Relaxed structures from a DFT study of B on C's site next to B on C's site in SiC (F-43m); 3C polytype

They can include metastable forms, forms that only their symmetry keeps from distorting, and reference structures, such as a clean host or a free molecule. Many lattices were held, and may come from another functional. Learned potentials proposed many of the starting structures, and made any amorphous part.

A supercell with the defect (2 B, 106 C and 108 Si atoms, charge -1, net moment 1 μB), relaxed in HSE06:
216
Lattice="0 13.0701 0 -13.0701 0 0 0 0 13.0701" pbc="T T T"
Si -13.068 0 0.002
Si -8.714 0 0.001
Si -6.533 2.166 0.01
Si -2.173 2.176 0.006
Si -13.065 4.357 0.002
Si -4.344 4.355 0.01
Si -2.175 6.535 0.002
Si -13.069 8.712 0.001
Si -8.711 8.722 0.006
Si -4.354 8.715 0.002
Si -10.892 10.892 0
Si -6.534 10.898 0.007
Si -2.175 10.89 0.003
Si -4.353 13.064 0.009
C -11.981 1.089 1.089
C -7.625 1.08 1.096
C -3.263 1.087 1.095
C -9.803 3.269 1.086
C -5.442 3.264 1.094
C -1.086 3.268 1.093
C -11.98 5.447 1.089
C -7.622 5.447 1.086
C -3.258 5.446 1.099
C -9.803 7.626 1.088
C -5.443 7.626 1.092
C -1.087 7.626 1.091
C -11.981 9.802 1.089
C -7.625 9.809 1.095
C -3.264 9.803 1.093
C -9.805 11.98 1.089
C -5.443 11.979 1.095
C -1.087 11.98 1.091
Si -10.893 -0.001 2.176
Si -2.177 0 2.181
Si -8.715 2.177 2.174
Si -4.355 2.177 2.182
Si 0 2.178 2.178
Si -10.894 4.357 2.173
Si -6.535 4.356 2.178
Si -2.176 4.356 2.183
Si -8.714 6.534 2.175
Si -4.356 6.534 2.182
Si 0 6.536 2.178
Si -10.893 8.712 2.176
Si -6.535 8.714 2.179
Si -2.178 8.712 2.18
Si -8.715 10.892 2.178
Si -4.355 10.893 2.178
Si 0 10.89 2.178
Si -6.535 13.065 2.178
C -9.807 1.087 3.262
C -5.445 1.08 3.26
C -1.09 1.089 3.268
C -11.984 3.267 3.264
C -7.629 3.264 3.262
C -3.267 3.269 3.271
C -9.812 5.446 3.257
C -5.448 5.447 3.27
C -1.089 5.447 3.267
C -11.983 7.626 3.265
C -7.627 7.626 3.265
C -3.267 7.627 3.269
C -9.806 9.803 3.264
C -5.445 9.81 3.261
C -1.089 9.802 3.267
C -11.983 11.98 3.265
C -7.627 11.979 3.262
C -3.265 11.98 3.267
Si -6.537 2.166 4.346
Si -8.726 4.355 4.347
Si -6.536 10.898 4.349
Si -8.718 13.064 4.347
Si -4.356 0.001 4.355
Si -0.002 0 4.355
Si -10.898 2.176 4.351
Si -2.181 2.18 4.359
Si -4.366 4.355 4.367
Si -0.005 4.356 4.354
Si -10.894 6.535 4.354
Si -6.541 6.533 4.363
Si -2.182 6.536 4.36
Si -8.716 8.715 4.354
Si -4.359 8.722 4.35
Si -0.001 8.713 4.356
Si -10.895 10.89 4.353
Si -2.178 10.892 4.356
C -11.986 1.087 5.441
C -7.631 1.072 5.429
C -3.266 1.087 5.445
C -5.452 3.241 5.423
C -9.813 3.258 5.436
C -1.093 3.269 5.445
C -11.991 5.446 5.436
C -7.653 5.441 5.422
C -3.27 5.449 5.448
C -9.807 7.628 5.441
C -1.091 7.627 5.445
C -5.452 7.652 5.429
C -11.984 9.803 5.442
C -7.63 9.82 5.432
C -3.266 9.806 5.444
C -9.81 11.981 5.438
C -5.445 11.981 5.442
C -1.089 11.98 5.443
Si -6.536 0.001 6.531
Si -2.177 0.001 6.534
Si -8.73 2.148 6.519
Si -4.359 2.181 6.537
Si -0.004 2.177 6.533
Si -6.578 4.318 6.515
Si -10.902 4.355 6.522
Si -2.188 4.355 6.543
Si -8.714 6.534 6.534
Si -0.003 6.534 6.535
Si -4.361 6.581 6.54
Si -10.894 8.715 6.532
Si -6.541 8.738 6.52
Si -2.172 8.722 6.537
Si -8.719 10.899 6.53
Si -4.354 10.896 6.533
Si 0 10.893 6.533
Si -10.901 13.064 6.531
C -9.819 1.072 7.618
C -5.444 1.084 7.623
C -1.082 1.08 7.624
C -7.658 3.2 7.591
C -3.245 3.241 7.63
C -11.986 3.264 7.62
C -9.826 5.441 7.596
B -5.469 5.406 7.648
C -1.092 5.447 7.626
C -11.983 7.626 7.622
C -7.649 7.685 7.598
C -3.251 7.652 7.631
C -9.816 9.82 7.618
C -5.444 9.813 7.622
C -1.083 9.81 7.624
C -11.987 11.98 7.621
C -7.627 11.983 7.622
C -3.264 11.981 7.623
Si -8.717 0.001 8.713
Si -4.353 0.001 8.714
Si -10.902 2.166 8.71
Si -6.535 2.178 8.714
Si -2.168 2.166 8.715
Si -8.734 4.318 8.671
Si 0 4.356 8.714
Si -10.886 6.533 8.707
Si -2.184 6.533 8.72
Si -6.536 6.668 8.714
Si -8.728 8.738 8.707
Si -4.341 8.739 8.719
Si 0 8.714 8.714
Si -10.899 10.898 8.712
Si -6.535 10.897 8.714
Si -2.171 10.898 8.714
Si 0 13.065 8.713
Si -4.337 4.318 8.756
C -11.988 1.08 9.803
C -7.626 1.084 9.804
C -3.251 1.072 9.809
C -9.825 3.241 9.796
C -5.413 3.2 9.836
C -1.084 3.264 9.807
C -11.978 5.447 9.801
B -7.6 5.406 9.778
C -3.244 5.441 9.831
C -1.087 7.626 9.805
C -9.819 7.651 9.796
C -5.42 7.685 9.828
C -11.987 9.809 9.803
C -7.626 9.813 9.805
C -3.254 9.82 9.808
C -9.806 11.981 9.803
C -5.443 11.983 9.805
C -1.084 11.979 9.805
Si -10.893 0.001 10.892
Si -6.534 0.001 10.896
Si -4.341 2.148 10.908
Si -13.066 2.177 10.893
Si -8.712 2.18 10.89
Si -6.493 4.318 10.912
Si -10.882 4.355 10.883
Si -2.168 4.356 10.905
Si -13.067 6.534 10.892
Si -4.356 6.534 10.892
Si -8.708 6.579 10.887
Si -10.897 8.722 10.889
Si -6.529 8.738 10.906
Si -2.175 8.715 10.894
Si -8.715 10.896 10.894
Si -4.351 10.9 10.897
Si 0 10.892 10.893
Si -2.169 13.064 10.896
C -9.804 1.087 11.982
C -5.44 1.072 11.997
C -1.084 1.087 11.985
C -7.618 3.24 12.003
C -11.978 3.269 11.981
C -3.257 3.258 11.991
C -9.8 5.449 11.978
C -5.417 5.441 12.004
C -1.079 5.446 11.99
C -11.979 7.627 11.981
C -3.263 7.628 11.985
C -7.618 7.651 11.997
C -9.804 9.806 11.982
C -5.44 9.82 11.994
C -1.086 9.803 11.984
C -11.981 11.98 11.983
C -7.625 11.981 11.984
C -3.26 11.981 11.988
Si -10.89 2.18 13.068
Si -8.705 4.355 13.061
Si -10.889 6.536 13.067
Si -6.529 6.533 13.064
